Simulation summary

reaction GeFBr3(g) + e⁻ → GeFBr2(g) + Br⁻(g)
functional: r2SCAN-D4//ωB97X-D3(BJ)
remark: not checked against measurements
minimum energy thermochemically required for the reaction at 0 K: -0.21 eV

the gas-phase reaction TaO(OEt)3 → TaO(OEt)2 + OEt
functional: ωB97M-V//PBE0-D3(BJ)
remark: not checked against measurements
bond strength as the dissociation enthalpy at T = 298 K: 471.1 kJ mol⁻¹
reaction Gibbs free energy at 298 K and 1 bar: 414 kJ mol⁻¹
reaction Gibbs free energy at 500 K and 1 bar: 374 kJ mol⁻¹
reaction Gibbs free energy at 700 K and 1 bar: 333 kJ mol⁻¹

gas-phase dissociative ionization e⁻ + GeCl3(NHtBu) → GeCl2(NHtBu) + Cl⁺ + 2 e⁻
functional: PBE0-D3(BJ)//ωB97X-D3(BJ)
remark: not checked against measurements
minimum energy thermochemically required for the reaction at 0 K: 16.74 eV

Si3N4 on polar GaN surfaces, Si atom (bonded to 3 N at 1.75 to 1.77 Å and 1 Si at 2.42 Å; 1.8 Å from the defect's centre; 2.2 Å into the amorphous Si3N4 from the interface at the Ga face (0001) of GaN) at an N vacancy (charge -1; 1.5 Å into the amorphous Si3N4 from the interface at the Ga face (0001) of GaN) in a stack
functional: HSE06 ΔSCF
remark: atoms' shifts narrowly missed their lab check; one small model of the interface; a bond of the stack has broken; the frozen core made Si's shifts 12% too large in test molecules
Si 2p core-level shift relative to the same atom in the defect-free structure: -1.31 eV

atomic Br adsorbed on the clean NiAl(110) surface, coverage 1.08 per nm²
functional: r2SCAN+rVV10
Bader charge on the adsorbate (net, positive for electron loss): -0.62 e
Φ(with adsorbate) − Φ(without adsorbate): -0.12 eV
absolute Hirshfeld spin moment of the adsorbate: 0.00 μ_B

ligand exchange between WF6 and SiH3N(CH3)2 to give W(N(CH3)2)F5 and SiH3F in the gas phase
functional: PW6B95-D3(BJ) on a saddle from the learned potential OrbMol-v2
remark: not checked against measurements; DFT didn't confirm this saddle
singlet transition-state energy without ZPE relative to the free reactants: 9.7 kJ mol⁻¹

gas-phase reaction TaCl5 + SiH4 → TaHCl4 + SiH3Cl
functional: PBE0-D3(BJ)
remark: not checked against measurements
ΔH_rxn at 298 K: 35.8 kJ mol⁻¹
entropy of reaction at 298 K and 1 bar: 29 J/(mol K)

the gas-phase dissociative electron attachment e⁻ + GeCl3(NHMe) → GeCl3⁻ + NHMe
functional: ωB97M-V//ωB97X-D3(BJ)
remark: not checked against measurements
minimum energy thermochemically required for the reaction at 0 K: -0.59 eV